A two-dimensional structure of monoclinic CaSb<sub>2</sub>F<sub>12</sub> (C2, #5) (2 layers) was studied in HSE06+D3(BJ), where its ionization potential equals 12.4 eV.